First-principles data

HISS predicts that C_O-H complex near the a-Al₂O₃/a-InGaZnO₄ interface (at a depth of 6.3 Å in amorphous InGaZnO₄ from interface 2) (remark: one site in one model; the defect moves or rebonds away from this site; an unsure charge correction; its depth differs with its charge; the passivant doesn't stay bonded at the defect; not checked against measurements) has a binding energy with respect to atomic H (positive = exothermic binding) at EF = EV of amorphous InGaZnO₄ of 5.40 eV, an Eb(H) at EF = midgap of a-InGaZnO₄ (vs. free H atom, Eb > 0 means bound) of 3.63 eV and a dissociation energy for release of a free H atom, EF = E_CBM of a-InGaZnO₄ of 1.85 eV. HISS predicts that C on O's site with added H near the interface of amorphous Al2O3 on β-Ga2O3(-201) (3.4 Å into the β-Ga2O3 from interface 1) (remark: one site in one model; includes a wider rearrangement of the stack; an unsure charge correction; its depth differs with its charge; the passivant doesn't stay bonded at the defect; not checked against measurements) has a detachment energy of hydrogen as a free atom, with the charge state staying at +4 of 1.62 eV, a binding energy (positive if bound) relative to a free H atom (Fermi level at the VBM of β-Ga2O3) of 5.43 eV and a binding energy (positive if bound) relative to a free H atom (Fermi level at mid-gap of β-Ga2O3) of 2.75 eV. HSE predicts that V_O + H near the interface of o-Hf₀.₅Zr₀.₅O₂(100) on amorphous SiO₂ (in o-Hf₀.₅Zr₀.₅O₂, 0.7 Å away from interface 1) (remark: one site in one model; the defect moves or rebonds away from this site; the passivant doesn't stay bonded at the defect; its depth differs with its charge; not checked against measurements) has a detachment energy of hydrogen as a free atom, with the charge state staying at +2 of 0.61 eV. r²SCAN gives Si_Hf-H complex near the a-HfO₂/a-InGaZnO₄ interface (at a depth of 2.6 Å in amorphous HfO₂ from interface 1) (remark: one site in one model; includes a wider rearrangement of the stack; not checked against measurements) a binding energy with respect to atomic H (positive = exothermic binding) at EF = EV of amorphous InGaZnO₄ of 4.97 eV. HSE predicts that V_O–H complex near the a-Al₂O₃/a-SiO₂ interface (at a depth of 0.5 Å in amorphous SiO₂ from interface 1) (remark: one site in one model; an unsure charge correction; not checked against measurements) has a detachment energy of hydrogen as a free atom, with the charge state staying at +1 of 4.65 eV and an Eb(H) at EF = midgap of a-Al₂O₃ (vs. free H atom, Eb > 0 means bound) of 3.38 eV. HISS predicts that an O vacancy plus H close to the interface between monoclinic-phase HfO₂(001) and amorphous SiO₂ (1.5 Å inside the m-HfO₂ layer, measured from interface 1) (remark: one site in one model; the defect moves or rebonds away from this site; the passivant doesn't stay bonded at the defect; its depth differs with its charge; not checked against measurements) has a detachment energy of hydrogen as a free atom, with the charge state staying at +2 of 1.15 eV, a binding energy (positive if bound) relative to a free H atom (Fermi level at the VBM of monoclinic HfO2) of 5.62 eV and a binding energy (positive if bound) relative to a free H atom (Fermi level at mid-gap of monoclinic HfO2) of 2.36 eV. HSE predicts that Al replacing one Si atom near the interface of the SiO₂/Si(001) stack after H addition (3.6 Å deep in Si, measured from interface 1) (remark: one site in one model; not checked against measurements) has a detachment energy of hydrogen as a free atom, with the charge state staying at 0 of 2.51 eV, a binding energy Eb with respect to a free H atom (EF at the Si VBM, Eb > 0 if bound) of 2.51 eV, a dissociation energy to release a free H atom with the Fermi level at midgap of Si (positive if bound) of 2.07 eV and a binding energy relative to an isolated H atom with the Fermi level at the Si conduction band minimum (positive = bound) of 1.50 eV. r²SCAN gives a Ge dangling bond with three O back-bonds plus an added H atom near the interface between GeO₂ and Ge(110) (at a depth of 2.0 Å in amorphous GeO₂ from interface 2) (remark: one site in one model; a lower structure may be missing; not checked against measurements) a detachment energy of hydrogen as a free atom, with the charge state staying at 0 of 3.40 eV, a binding energy Eb with respect to a free H atom (EF at the Ge VBM, Eb > 0 if bound) of 3.40 eV, a dissociation energy to release a free H atom with the Fermi level at midgap of Ge (positive if bound) of 3.40 eV and a binding energy relative to an isolated H atom with the Fermi level at the Ge conduction band minimum (positive = bound) of 3.40 eV. HISS predicts that C on N's site with added H near the interface of pseudomorphic Al0.25Ga0.75N on GaN(0001) (depth 4.2 Å in the GaN, Ga-polar (0001) face against Al₀.₂₅Ga₀.₇₅N, interface 1) (remark: one site in one model; the passivant doesn't stay bonded at the defect; not checked against measurements) has a detachment energy of hydrogen as a free atom, with the charge state staying at +1 of 2.99 eV. r²SCAN gives a Ge vacancy with added H near the interface of pseudomorphic Si0.5Ge0.5 on Si(001) (3.5 Å into the Si0.5Ge0.5 from interface 1) (remark: one site in one model; a nearby site is lower; a lower state of another sort isn't counted; not checked against measurements) a detachment energy of hydrogen as a free atom, with the charge state staying at 0 of 2.86 eV and an E_bind(H) (relative to the isolated atom, εF at the VBM of Si₀.₅Ge₀.₅, positive if exothermic) of 2.86 eV. r²SCAN predicts that an N dangling bond (backed by two Ga and one Al) with added H near the interface of Si3N4 on the polar faces of Al0.25Ga0.75N (1.0 Å into the Al0.25Ga0.75N from interface 2, the N face, (000-1), of Al0.25Ga0.75N against Si3N4) (remark: one site in one model; a nearby site is lower; a lower state of another sort isn't counted; a lower structure may be missing; a form with H as a separate proton is probably lower; not checked against measurements) has a detachment energy of hydrogen as a free atom, with the charge state staying at 0 of 4.10 eV and an E_bind(H) (relative to the isolated atom, εF at the VBM of Al₀.₂₅Ga₀.₇₅N, positive if exothermic) of 4.10 eV. HISS predicts that N on Si's site with added H near the interface of Si4O5N2 on Si(001) (7.3 Å into the Si from interface 1) (remark: one site in one model; the passivant doesn't stay bonded at the defect; not checked against measurements) has a detachment energy of hydrogen as a free atom, with the charge state staying at 0 of 2.94 eV, a binding energy Eb with respect to a free H atom (EF at the Si VBM, Eb > 0 if bound) of 2.69 eV, a dissociation energy to release a free H atom with the Fermi level at midgap of Si (positive if bound) of 2.94 eV and a binding energy relative to an isolated H atom with the Fermi level at the Si conduction band minimum (positive = bound) of 2.76 eV. HISS gives N on O's site with added H near the interface of amorphous Al2O3 on amorphous InGa3Zn2O8 (6.3 Å into the amorphous InGa3Zn2O8 from interface 1) (remark: one site in one model; includes a wider rearrangement of the stack; an unsure charge correction; the passivant doesn't stay bonded at the defect; not checked against measurements) a detachment energy of hydrogen as a free atom, with the charge state staying at +5 of 4.31 eV, a detachment energy of hydrogen as a free atom, with the charge state staying at +4 of 3.23 eV, a binding energy with respect to atomic H (positive = exothermic binding) at EF = EV of amorphous InGa₃Zn₂O₈ of 6.41 eV and an Eb(H) at EF = midgap of a-InGa₃Zn₂O₈ (vs. free H atom, Eb > 0 means bound) of 4.50 eV. HSE gives H-decorated Au_Si near the interface of a HfO₂/SiO₂ stack on Si₀.₇₅Ge₀.₂₅(001) strained to the Si lattice (3.0 Å deep in Si₀.₇₅Ge₀.₂₅, from interface 1 at its top (001) face bordering SiO₂) (remark: one site in one model; not checked against measurements) a H removal energy referenced to the free atom at EF = Ev + Eg of Si₀.₇₅Ge₀.₂₅ (positive if bound) of 1.87 eV. HISS gives N on O's site with added H near the interface of amorphous Al2O3 on ZnO(11-20) (2.3 angstroms inside the ZnO from interface 1) (remark: one site in one model; the passivant doesn't stay bonded at the defect; an unsure charge correction; not checked against measurements) an E_bind(H) (relative to the isolated atom, εF at the VBM of ZnO, positive if exothermic) of 4.27 eV. HSE predicts that a Si vacancy with added H near the interface of pseudomorphic Si0.75Ge0.25 on Si(001) (3.4 Å into the Si0.75Ge0.25 from interface 1) (remark: one site in one model; a nearby site is lower; a lower state of another sort isn't counted; not checked against measurements) has a detachment energy of hydrogen as a free atom, with the charge state staying at 0 of 2.93 eV, a detachment energy of hydrogen as a free atom, with the charge state staying at -1 of 3.17 eV and an E_bind(H) (relative to the isolated atom, εF at the VBM of Si₀.₇₅Ge₀.₂₅, positive if exothermic) of 2.93 eV.